Simulation summary

Task: estimate the MACE-MPA-0 (machine-learned potential) result for the (100) surface of Mn2PAs (Pmn21) (9.7 Å film).
Answer: surface energy 1.40 J/m²

Q: What does DFT (r2SCAN) give for a (101) slab of tetragonal Mn4 Rh1 Ta5 (#123) (11.8 Å film)?
A: The mean distance to the nearest neighbour is 2.619 Å, the distance between the film's outermost nuclei is 11.82 Å and the shortest distance between two atoms is 2.495 Å.

Q: What does hybrid DFT (HSE06) give for tetragonal Al1 In1 N2 (#123)?
A: The computed band gap is 2.42 eV.
When Al0.5In0.5N (alloy, wurtzite, P63mc) is measured, the optical gap is 2.56 eV (film, sputtered on sapphire, degenerate n-type 10^20-10^21 cm-3, Burstein-Moss shifted).

Task: estimate the DFT (r2SCAN) result for rhombohedral Co3 Fe1 Ni4 (#160).
Answer: volume 10.8 Å³ per atom

Task: estimate the r²SCAN+rVV10 result for a (110) slab of orthorhombic La1 P1 Se1 (#62) (10.3 Å film).
Answer: electron affinity 3.22 eV

Q: What does DFT (r2SCAN) give for a (110) slab of orthorhombic Hf1 Si4 Ti1 (#22) (4.2 Å film) (remark: doubtful: it includes the strain energy of another functional's geometry)?
A: The surface energy is 1.94 J/m².

Task: estimate the MS0 result for Au_Ca in K2NiF4-type C2S (1 in 10).
Answer: net spin moment of the cell 1 μB and largest spin moment on one atom 0.413 μB

Task: estimate the DFT (r2SCAN) result for Li substituting for In (4-fold site) in tetragonal InTe (I4/mcm) (1 in 16).
Answer: lattice constant a 8.399 Å, lattice constant c 7.227 Å, mean distance from the doped site to its 4 nearest neighbours 2.854 Å and change in volume per atom -4.089 %

Task: estimate the hybrid DFT (HSE06) result for a (10-10) slab of hexagonal Ga1 Hf2 N1 (#194) (8.3 Å film).
Answer: density of states within about 0.2 eV of the Fermi level 0.361 states/eV per atom

Q: What does optPBE-vdW give for BaCuSn (C2/m)?
A: The density of states within about 0.2 eV of the Fermi level is 0.635 states/eV per atom.

Task: estimate the vdW-DF2 result for a (110) slab of tetragonal Co1 In2 Sc3 (#123) (9.0 Å film) (remark: doubtful: it includes the strain energy of another functional's geometry).
Answer: surface energy 0.99 J/m²

Task: estimate the DFT (r2SCAN) result for a (0001) slab of hexagonal Mn3 Ni1 (#194) (5.9 Å film).
Answer: density of states within about 0.2 eV of the Fermi level 0.728 states/eV per atom, spin polarisation near the Fermi level -47.19 % and largest spin moment on one atom 3.752 μB